Computed values

[ωB97M-V/SMD//B3LYP-D4] second transition state in the aqueous cleavage of the Si-H bond of SiH(SiH3)2-H (a cluster model of silicon) by HF2⁻, 1 further explicit water, etchant at 1 mol/L, associative path; at this point: Si-F forms, Si-H breaks and H transfer: Si–H(leaving group) Wiberg bond index = 0.72, IAO partial charge of the central Si = 0.50 e, q_IAO(leaving H) = -0.31 e
[r2SCAN with semicore states] amorphous In-Ga-Zn oxide (In:Ga:Zn = 2:2:1), O atom (bonded to 2 In, 1 Ga and 1 Zn at 1.83 to 2.39 Å), defect-free, quenched sample 4 (remark: such values missed their lab check; a learned potential made the glass): NQCC C_Q for ¹⁷O = 4.50 MHz
[PBEsol ΔSCF on r2SCAN+rVV10 geometries] hydroxylated monoclinic HfO2(-111), with 2.3 terminal OH and 2.3 bridging OH per nm², C atom (bonded to 3 H and O) of intact adsorbed MeOH, coverage 0.76 per nm² (remark: not checked against measurements): shift in carbon 1s binding energy from that of C bonded to 3 H and O in methanol vapor = -1.01 eV
[LAK on r2SCAN geometries] amorphous InGaZnO4, Ga atom (neighbours O at 1.78, 1.85 and 1.87 Å; nearest metal Zn at 2.81 Å; 1.7 Å from the defect) with the most spin in its sphere at an O vacancy (charge +1; the missing O was bonded to 2 In, 1 Ga and 1 Zn; nearest metals Ga at 1.7 Å, In at 2.4 Å, Zn at 2.6 Å, In at 2.8 Å and Zn at 3.2 Å) (remark: a learned potential made the glass; this form is never the stable one in HSE06): spin-up minus spin-down s-electron count in the atomic PAW sphere = 0.086 electrons, atomic p spin population (PAW sphere) = 0.094 electrons, d-projected spin population within the atomic PAW sphere = 0.007 electrons
[r2SCAN+rVV10] Ga/Ta co-doped orthorhombic Pbcn Hf₀.₅Zr₀.₅O₂ with 6.25% Ga and 6.25% Ta on the cation sites, cell and ions relaxed to zero stress, single Hf₁₄Zr₁₄Ga₂Ta₂O₆₄ SQS cell (remark: not checked against measurements): pseudocubic lattice parameter, shortest axis = 4.923 Å, second-longest pseudocubic lattice parameter = 5.166 Å, largest pseudocubic lattice parameter = 5.649 Å
[harmonic transition-state theory on r2SCAN+rVV10//rev-vdW-DF2] dissociation of adsorbed Al(N(CH₃)₂)F₂ into adsorbed Al(N(CH₃)₂)F and F on Al/Co-terminated CoAl(110) (remark: the same calculation in rev-vdW-DF2 missed its lab check on barriers; no saddle was found on the path; the slab's lower magnetic state isn't used): log10 k_fwd (s⁻¹) at 200 °C = 7.7, log10 k_fwd (s⁻¹) at 300 °C = 8.9, log10 k_fwd (s⁻¹) at 400 °C = 9.7, common logarithm of the rate constant of the back reaction in s⁻¹ per site, at 300 °C and unit coverages = 13.1, base-10 logarithm of the reactive sticking coefficient at 300 °C = 0.0
[r2SCAN+rVV10] W(NtBu)2(NMe2)2 adsorbed on bare Ge(100), with buckled dimers (p(2×2)), adsorbed as the whole molecule, 0.39 per square nanometre (remark: this method missed its lab check): ΔE_ads (negative means binding) = -2.31 eV
[DFT-PBEsol] scandium trialuminide (Pm3̄m), substitutional P (P_Sc) in the off-centre configuration (remark: not checked against measurements): E_f − E_f,min for P sites, Al-rich limit bounded by zero native defect formation energy = 0.00 eV, E_f − E_f,min for P sites, Sc-rich limit bounded by zero native defect formation energy = 3.33 eV, formation energy relative to the most stable P site, at the midpoint of the chemical potential range = 1.64 eV
[DFT (r2SCAN)] amorphous 1:1:2 indium-gallium-zinc oxide, In atom (neighbours O at 2.14, 2.14, 2.21 and 2.27 Å; nearest metal In at 3.40 Å; 2.09 Å from the defect) with the most spin in its sphere at an O vacancy holding two H (charge +1; as H2; the missing O was bonded to 2 In and 2 Zn; nearest metals In at 2.1 Å, Zn at 2.3 Å, In at 2.6 Å, Zn at 3.0 Å and Ga at 3.4 Å) (remark: not checked against measurements; a learned potential made the glass; it may ionize in a larger cell; this method's Ga and In couplings were 30 to 70% too small in two measured radicals; the isotropic part lacks core polarization; this form is never the stable one in HSE06): ¹¹⁵In isotropic hyperfine coupling constant = 5399 MHz, principal value of A(¹¹⁵In) with the smallest magnitude = 5322 MHz, principal value of A(¹¹⁵In) with the second-largest magnitude = 5324 MHz, ¹¹⁵In A-tensor principal value (largest by absolute value) = 5552 MHz
[DFT-PBEsol] the Σ5 (210)[001] symmetric tilt grain boundary in bcc Ta (remark: not checked against measurements; the cut leaves faces that lie above the crystal's plain ones; may depend on the cell's size): ideal work of separation = 4.64 J/m²
[LDA + Kubo-Greenwood on PBEsol geometries] titanium monocarbide (Fm3̄m), random distribution of O on the C sublattice, 2.9 defects per 100 lattice sites, i.e. 6% of the C sublattice, static lattice, directionally averaged (remark: not checked against measurements; over 15% unsure, as the sampled cells differ; the extrapolation to zero broadening is over 20% unsure; may be somewhat high, as the method gives the perfect crystal a resistivity too): residual electrical resistivity = 40.5 micro-ohm cm, residual resistivity per unit defect concentration = 14 μΩ cm per % of sites
[HSE06-D3(BJ)//r2SCAN+rVV10] Si(111) with a single hydrogen atom chemisorbed on each first-layer silicon atom, etch step (*Si)3Si(OH) + HF(g) → (*Si)2SiF(OH) + *SiH (HF breaking the Si-Si back bond), 1.15 nm² supercell (remark: its k-points omit Γ, so the gap may be too wide): calculated Eg of the thin slab before reaction, surface states included = 1.84 eV, energy of the highest occupied state of the initial slab, referenced to vacuum = -5.22 eV, position of the slab's lowest empty level prior to reaction, with the vacuum level set to zero = -3.38 eV, calculated transition-state bandgap of the thin slab with surface states = 1.88 eV, calculated band gap of the thin slab with adsorbed products, including surface states = 1.91 eV